Computed values

We ran r²SCAN+U on BiMnO3 [Pc] and found that its largest atomic moment is 3.87 μB, its magnetisation is 0.75 T, its size of the spin polarisation at Fermi level is 100 % and its lead of parallel spins over the best other order is 75 meV per magnetic atom. In experiments on BiMnO3 (monoclinic perovskite, C2), the ordered moment is 3.2 μB (for Mn, 20 K, neutron powder diffraction). In experiments on BiMnO3 (monoclinic perovskite, C2/c), the saturation moment per atom is 0.72 μB. We ran r²SCAN+rVV10 on triclinic RuSiO₆ [P1̄] and found that its formation energy is -1.56 eV/atom. When Mo4Ni3Si5 [Amm2] is calculated with r²SCAN, the bulk modulus is 253 GPa. When orthorhombic NiBiY₂O₆ [Fmmm] is calculated with r²SCAN+U+rVV10, the largest atomic moment is 1.57 μB, the magnetisation is 0.00 T, the size of the spin polarisation at Fermi level is 0.00 % and the lead of parallel spins over the best other order is -40 meV per magnetic atom. When monoclinic Pd₅Te₂ [C2/m] is calculated with r²SCAN, the density is 10.67 g/cm³, the energy above competing phases is 32 meV/atom, the cohesive energy is 3.85 eV/atom and the states at Fermi level is 0.53 per eV per atom. When hexagonal nickel monoboride [P6₃/mmc] is calculated with r²SCAN, the net magnetic moment is 0.00 μB/atom. We ran r²SCAN on TaPd2Ge3 [Cmcm] and found that its formation energy is -0.08 eV/atom. When tetragonal Ni₂Mn₂GeTe [I4̄2d] is calculated with r²SCAN, the density is 7.39 g/cm³, the energy above competing phases is 109 meV/atom, the cohesive energy is 3.95 eV/atom and the states at Fermi level is 0.24 per eV per atom. We ran r²SCAN on trigonal Ti₃GaN₄ [P3m1] and found that its volume is 10.0 Å³/atom. When tetragonal HfFeNS₂ [I4/mmm] is calculated with r²SCAN+rVV10, the density is 6.68 g/cm³, the energy above competing phases is 390 meV/atom, the cohesive energy is 5.43 eV/atom and the states at Fermi level is 0.23 per eV per atom. We ran r²SCAN+U on perovskite VMnO₃ [Pnma] and found that its largest atomic moment is 4.14 μB, its magnetisation is 0.00 T and its lead of parallel spins over the best other order is -10 meV per magnetic atom. When monoclinic NiZnCu₂O₅ [Cm] is calculated with r²SCAN+U, the density is 6.20 g/cm³, the energy above competing phases is 31 meV/atom and the states at Fermi level is 0.08 per eV per atom. When cubic In₂Ni [Fm3̄m] is calculated with r²SCAN, the volume is 19.5 Å³/atom. When tetragonal Al₆MoTi [P4/mmm] is calculated with r²SCAN, the shear modulus is 105.9 GPa and the Young's modulus is 251 GPa. We ran r²SCAN+U on rhombohedral RuMnO₃ [R3̄] and found that its volume is 10.9 Å³/atom. We ran PBEsol+DMFT at 600 K with a fixed double counting on monoclinic Al₂CrMoGe₂ [C2] (double counting: fixed, bands: pbesol, kelvin: 600) and found that its magnetic ions' share of the states at the poorer edge of the gap by DMFT, taken as 0 if there is no gap or a wide band sets it is 0.00 %.